First-principles data

According to rev-vdW-DF2, H$_{2}$* dissociation to 2 H* on C$_{2}$H$_{5}$/Ru(0001) at a coverage of 3.9 C$_{2}$H$_{5}$/nm² (1.02 nm² cell) (remark: this method missed its lab check on clean surfaces' barriers; any barrier to entering the layer is left out) has an energy of the transition state relative to the gas-phase reactant of -0.24 eV.
At the optB88-vdW//rev-vdW-DF2 level, the reaction Rh(acac)(cod)* → Rh(cod)* + acac* on Rh(111) precovered with 7.6 O per nm² (1.57 nm² cell, acac: acetylacetonate, cod: 1,5-cyclooctadiene) (remark: the same calculation in rev-vdW-DF2 missed its lab check on clean surfaces' barriers; the layer has a lower arrangement that the search missed; the layer rearranges into a higher form than its reference, and a lower one may exist; the search may have missed a lower arrangement of the layer) shows an energy of the transition state relative to the gas-phase reactant of -0.90 eV.
At the RPBE//rev-vdW-DF2 level, the reaction SiH(CH3)3* → SiH(CH3)2* + CH3* on Ir(111) precovered with 2.5 Me-amd per nm² (1.61 nm² cell, Me-amd: N,N'-dimethylacetamidinate) shows an energy of the transition state relative to the gas-phase reactant of 3.41 eV.
According to RPBE//rev-vdW-DF2, the reaction Mo((CH3)3CN)2Cl2* → Mo(CH3C(CH2)(CH3)N)((CH3)3CN)Cl2* + H* on Mo(110) precovered with 9.1 CO per nm² (1.75 nm² cell) (remark: the surface itself rearranges; the layer rearranges into a higher form than its reference, and a lower one may exist; any barrier to entering the layer is left out) has an energy of the transition state relative to the gas-phase reactant of 3.82 eV.
At the r2SCAN+rVV10//rev-vdW-DF2 level, the reaction Ru(tmm)(CO)3* → Ru(CO)3* + tmm* on Al/Ru-terminated RuAl(110) (tmm: trimethylenemethane) (remark: the same calculation in rev-vdW-DF2 missed its lab check; DFT didn't follow the whole path; the slab's lower magnetic state isn't used) shows an energy of the transition state relative to the gas-phase reactant of -3.39 eV.
At the optB88-vdW//rev-vdW-DF2 level, the reaction CoCp2* → Co(cyclo[CCHCHCHCH])(Cp)* + H* on Co/Si-terminated CoSi(100) precovered with 1.9 (Cp) per nm² (1.56 nm² cell) (remark: the same calculation in rev-vdW-DF2 missed its lab check on clean surfaces' barriers; any barrier to entering the layer is left out) shows an energy of the transition state relative to the gas-phase reactant of -1.22 eV.